DFT results

Ge₃Si₂Sn in Cc, #9 / PET-OMAD-S (machine-learned potential) / E_f: 0.0 eV atom⁻¹